Calculated properties

1. wurtzite AlN alloyed with Sr and Sn at 25% and 25% of the cation sites, respectively, cell and ions relaxed to zero stress, one Al24Sr12Sn12N48 SQS cell, single ferroelectric domain: r²SCAN+rVV10 (remark: the gap is narrow, which makes responses unsure) clamped-ion piezoelectric constant e33 -0.48 C/m², e33 − e33^(0), with e33^(0) the clamped-ion term 1.81 C/m², clamped-ion elastic constant C33 322 GPa
2. clean Si(111)-(2×2) adatom–rest-atom surface, Mo atom (in ClMoO2; bonded to 2 O and Cl, and to Si of the surface) of reacted MoO2Cl2 (split into ClMoO2 (on Si) and Cl (on Si)), adsorbed at an areal density of 0.65/nm²: r²SCAN+rVV10 (remark: the real surface's full reconstruction is left out; other products may be lower) shortest Mo–O bond 1.91 Å, longest Mo–O bond 1.94 Å, Mo-Cl bond distance 2.27 Å, molybdenum–silicon bond distance to the surface 2.47 Å, height above the topmost non-hydrogen atom of the adsorbate-free surface 1.0 Å
3. amorphous In-Zn-O with In:Zn = 1:2, O atom (bonded to 3 In and 1 Zn; 3.52 Å from the defect) at interstitial H (charge -1; as a hydroxyl; nearest metals In at 2.4 Å, Zn at 2.5 Å, Zn at 2.5 Å, In at 2.6 Å and Zn at 3.4 Å): HSE06 on r²SCAN geometries (remark: such values missed their lab check; a learned potential made the glass; it may ionize in a larger cell; metals trap two of the electrons, and in HSE06 such forms are almost never as stable as charge +1) ¹⁷O quadrupolar coupling constant C_Q -2.82 MHz
4. surface-hydroxylated anatase TiO2(001) (4.7 OH_t/nm²), C atom (in C4H13N2Si; bonded to 3 H and N; 2.2 Å above the adsorbate-free surface's top heavy atom) of the adsorbed product of the step O-H* + SiH(NMe2)3 → O-SiH(NMe2)2* + HNMe2, adsorbed at an areal density of 0.78/nm²: r²SCAN ΔSCF on r²SCAN+rVV10 geometries (remark: its lab check passed, but had no case like this; the real surface's full reconstruction is left out; the product may have lower forms) C 1s core-level binding energy (CLBE, from the surface's pre-adsorption vacuum level, aligned to one measured peak) 290.75 eV
5. α-Al2O3(0001) bearing 15.3 bridging OH per nm² (hydroxylated), reaction O-H* + Al2Me6 → O-Al2Me5* + CH4 (first ligand exchange), calculated in a cell of 1.37 square nanometers: r²SCAN+rVV10 top of the slab's occupied states referenced to vacuum before the step -5.57 eV, lowest unoccupied eigenvalue of the slab prior to the step (E_vac = 0) -0.60 eV, vacuum-referenced highest occupied level of the reacted slab once any volatile product has desorbed -6.26 eV, position of the reacted slab's lowest empty electronic state relative to E_vac after release of any product gas -1.27 eV
6. bare bixbyite In2O3(111), recoil ejection of In from the surface, kick 25° from the outward normal at a random open azimuth to the In atom, which has 5 In-O bonds to the surface and lies 0.87 Å below the highest atom, 1.78 nm² cell at 0 K, one trajectory after a recoil of 17.47 eV: r²SCAN molecular dynamics potential energy gained by the system at time 88.96 fs 9.39 eV, potential energy gained by the system at time 108.15 fs 10.45 eV, potential energy gained by the system at time 125.82 fs 11.12 eV, potential energy gained by the system at time 146.82 fs 11.73 eV, potential energy gained by the system at time 170.82 fs 12.16 eV
7. splitting of surface-bound H2O into surface-bound OH and one H adatom on Ru(10-15) with C6H5C2H5 preadsorbed at an areal density of 1.8 nm⁻², 1.69 nm² cell, PhEt: ethylbenzene: optB88-vdW//rev-vdW-DF2 (remark: the same calculation in rev-vdW-DF2 missed its lab check on clean surfaces' barriers) reaction barrier measured from the adsorbed reactant 0.67 eV, transition-state energy relative to the separately adsorbed products 1.54 eV
8. β-Si3N4(0001) with 6.0 F and 6.0 NH per nm², Cl atom (bonded to Al; one of 3 alike) of intact adsorbed AlCl3, coverage 0.67 per nm²: PBEsol ΔSCF on r²SCAN+rVV10 geometries (remark: its lab check passed, but had no case like this) Cl 2p3/2 core-level binding energy (CLBE, from the surface's pre-adsorption vacuum level, aligned to one measured peak) 204.62 eV
9. reaction Ru(EtCp)2* → Ru(EtCp)* + (EtCp)* on Al-terminated RuAl(100) precovered with 14.9 Al per nm², 1.61 nm² of surface per periodic cell: RPBE//rev-vdW-DF2 (remark: the barrier may be too high, as the path starts above the reactants' lowest state; the layer is metastable; the path may rise further; only an estimate, as no saddle converged; the reactant is unbound in this method, so this means little) reaction barrier measured from the adsorbed reactant 2.51 eV
10. reaction Ir(MeCp)(cod)* + O* → Ir(MeCp)* + cyclo[CH(O)CH2CH2CHCHCH2CH2CH]* on Ir(111) precovered with 5.0 O per nm², 1.61 nm² cell, cod: 1,5-cyclooctadiene: rev-vdW-DF2 (remark: this method missed its lab check on clean surfaces' barriers; DFT didn't follow the whole path) Ea relative to separately adsorbed reactants 2.32 eV
11. InGaZnO4 in non-crystalline form, reaction In-O + HF → In-F + H-O of one molecule with one In-O bond, one bond picked for a low TS: In–O = 2.12 Å, attacked In CN 6 (O), leaving O with 1 Zn and 2 In, angles to bond 116° and 138°, in the product: r²SCAN+rVV10 (remark: a learned potential made the glass; other bonds change too; the molecule falls apart with no barrier; the attacked bond doesn't fully break) Bader atomic charge Q of the attacked indium centre 1.99 e, Bader effective charge of the departing O atom -1.29 e, net atomic charge of the molecule's F from Bader analysis -0.81 e, QTAIM charge of the transferred H atom 0.64 e
12. monoclinic (P21/c) ZrO2 with Si on 3.12% of the cation sites and Ce on 3.12% of the cation sites, stress-free, one quasi-random Zr30SiCeO64 cell: r²SCAN+rVV10 effective coordination number (ECN) of O 3.2, average length of bonds to O 2.113 Å
13. wurtzite AlN, beryllium–calcium complex (Be_Al–Ca_Al), charge -1, spin 1/2, about C1 symmetry, nucleus: N with 4 Al at 1.86 to 1.90 Å, 2.82 Å from the atom with the most spin: DD-PBE0 on HSE06 geometries isotropic part of the nitrogen-14 hyperfine tensor 2.12 MHz, nitrogen-14 anisotropic hyperfine parameter (A∥ − a)/2 1.79 MHz, ¹⁴N NQCC -0.20 MHz, spin density integrated over the atom's Voronoi cell 0.029 electrons
14. diamond (C), nitrogen at an interstitial site (N_i), charge -1, C2v symmetry, local vibrational mode: the 2nd highest of 2: PBEsol at r²SCAN's lattice harmonic wavenumber 1485 1/cm
15. interstitial H in amorphous In-Hf oxide (In:Hf = 5:1), mean over sites: HSE06 hybrid DFT (remark: a learned potential made the glass; not checked against measurements) lowest single-step proton hopping barrier between O atoms, charge state +1 0.68 eV
16. clean TiN(100) surface, C atom (bonded to H and 2 C; one of 5 alike) of intact adsorbed PhSH, adsorbed at an areal density of 0.86/nm²: PBEsol ΔSCF on r²SCAN+rVV10 geometries (remark: not checked against measurements) core-level C 1s binding-energy shift (relative to C bonded to H and 2 C in gaseous PhSH, a mean over 5 such atoms, after adding the adsorbate-free surface's work function) -2.40 eV